First-principles data

We ran r²SCAN+rVV10 on Al-doped polar orthorhombic Hf0.5Zr0.5O2 (Pca2₁) with Al on 6.25% of cation sites and charge-compensating vacancies on 1.56% of O sites (clamped to the polar phase's (001) plane at -1% biaxial strain, in its own lowest orientation, one quasi-random Hf15Zr15Al2O63 cell) and found that its volume per cation site is 32.74 Å³ and its mean in-plane stress (positive if tensile) is -4.4 GPa. We ran r²SCAN+rVV10 on La,Si-codoped polar orthorhombic (Pca2_1) Hf0.5Zr0.5O2 with La on 6.25% and Si on 3.12% of the cation sites and compensating vacancies on 1.56% of the O sites (stress-free, one quasi-random Zr15Hf14La2SiO63 cell, lowest unconstrained path found for polarization reversal in 32 formula units) and found that its volume per cation site (at the transition state) is 34.49 Å³ and its computed band gap (at the transition state) is 4.26 eV. When NaCl-type Al0.67Sc0.33N with B substituting 2.08% of the cations (stress-free, one quasi-random Al31Sc16BN48 cell) is calculated with r²SCAN+rVV10, the volume per cation site is 18.74 Å³. We ran r²SCAN+rVV10 on antipolar orthorhombic ZrO2 (space group Pbca) in which gallium and scandium substitute for 6.25% and 6.25% of the cations, respectively, and 3.12% of the oxygen sites are left empty to compensate (stress-free, one quasi-random Zr28Ga2Sc2O62 cell) and found that its volume per cation site is 33.32 Å³. We ran r²SCAN+rVV10 on antipolar o-ZrO2 (Pbca) with 6.25% Ba cation substitution compensated by 3.12% vacancies on the O sublattice (stress-free, one quasi-random Zr30Ba2O62 cell) and found that its volume per cation site is 34.35 Å³. When wurtzite AlN with In on 33.3% of the cation sites ((0001) film at -1% biaxial strain, one quasi-random Al32In16N48 cell, uniform polarization reversal through the layered hexagonal structure) is calculated with r²SCAN+rVV10, the volume per cation site (at the transition state) is 22.57 Å³, the c/a ratio (at the transition state) is 1.577 and the computed band gap (at the transition state) is 2.37 eV. When Sc/H co-substituted tetragonal HfO2 of space group P42/nmc, with Sc on 3.12% of cation sites and H on 1.56% of anion sites (stress-free, one quasi-random Hf31ScO63H cell) is calculated with r²SCAN+rVV10, the volume per cation site is 32.89 Å³. We ran r²SCAN+rVV10 on polar orthorhombic (Pca21) HfO2 with Si on 6.25% of the cation sites, with the dopants filling adjacent cation planes in turn, normal to the polar phase's c axis (stress-free, Hf30Si2O64 cell) and found that its volume per cation site is 33.09 Å³ and its mean polar displacement of the anions from their fluorite sites is 0.242 Å. We ran r²SCAN+rVV10 on Ca and Si co-doped wurtzite AlN (8.33% and 8.33% of cation sites, respectively) ((0001) film at -2% biaxial strain, one quasi-random Al40Ca4Si4N48 cell) and found that its volume per cation site is 20.92 Å³, its c/a ratio is 1.657, its mean internal parameter u is 0.3758 and its mean in-plane stress (positive if tensile) is -8.9 GPa. We ran r²SCAN+rVV10 on Al-doped polar orthorhombic ZrO2 (Pca2₁) with Al on 6.25% of cation sites and charge-compensating vacancies on 1.56% of O sites (stress-free, one quasi-random Zr30Al2O63 cell, uniform polarization reversal with oxygen crossing the cation planes, through Pbcm) and found that its volume per cation site (at the transition state) is 32.74 Å³ and its computed band gap (at the transition state) is 3.77 eV. When orthorhombic Pca2₁ HfO2 ((001) film at -1% biaxial strain, uniform polarization reversal with the polar and spacer layers swapping roles) is calculated with r²SCAN+rVV10, the volume per cation site (at the transition state) is 32.70 Å³ and the computed band gap (at the transition state) is 5.25 eV. We ran r²SCAN+rVV10 on polar orthorhombic HfO2 (space group 29) with a cation-site Ce fraction of 6.25% ((111) film at -2% biaxial strain, one quasi-random Hf30Ce2O64 cell) and found that its volume per cation site is 32.87 Å³, its mean polar displacement of the anions from their fluorite sites is 0.288 Å and its mean in-plane stress (positive if tensile) is -8.4 GPa. We ran r²SCAN+rVV10 on zirconium-doped wurtzite Al0.75Sc0.25N (18.8% of the cation sites) with 6.25% compensating cation vacancies (stress-free, one quasi-random Al24Sc12Zr9N48 cell) and found that its volume per cation site is 23.73 Å³, its c/a ratio is 1.366 and its mean internal parameter u is 0.4459. We ran r²SCAN+rVV10 on w-GaN:Y with Y at 8.33% of cation sites ((0001) film at -1% biaxial strain, one quasi-random Ga44Y4N48 cell) and found that its volume per cation site is 23.25 Å³, its c/a ratio is 1.639, its mean internal parameter u is 0.3763 and its mean in-plane stress (positive if tensile) is -4.0 GPa. When the tetragonal (P42/nmc) phase of Hf0.5Zr0.5O2 doped with Ga on 6.25% of cation sites, with 1.56% of the O sites vacant for charge compensation (clamped to the polar phase's (001) plane at -3% biaxial strain, in its own lowest orientation, one quasi-random Hf15Zr15Ga2O63 cell) is calculated with r²SCAN+rVV10, the volume per cation site is 32.46 Å³ and the mean in-plane stress (positive if tensile) is -8.4 GPa. We ran r²SCAN+rVV10 on polar orthorhombic ZrO2 (space group Pca2_1) with compensating V_O on 3.12% of O sites and La on 12.5% of cation sites, the dopants filling adjacent cation planes normal to the b axis in turn (stress-free, Zr28La4O62 cell, uniform polarization reversal with the polar and spacer layers swapping roles) and found that its volume per cation site (at the transition state) is 35.36 Å³ and its computed band gap (at the transition state) is 3.95 eV.